Computed values

formula, symmetry, method, result
monoclinic ScSb2S4Br, C2/m, r²SCAN+D3(BJ)-ATM, mean electronic relative permittivity 8.243; long-wavelength refractive index (mean over directions) 2.871
cubic Ca2NF, Fd-3m, DFT-r2SCAN, mean electronic relative permittivity 4.033; long-wavelength refractive index (mean over directions) 2.008; birefringence (extraordinary less ordinary index) 0.000
tetragonal GaCs2Cl5, I4mm, BLYP, mean electronic relative permittivity 2.378; long-wavelength refractive index (mean over directions) 1.542; birefringence (extraordinary less ordinary index) -0.043
orthorhombic In2Mg2IBr3Cl2, Fmmm, DFT-PBEsol, mean electronic relative permittivity 4.910; long-wavelength refractive index (mean over directions) 2.216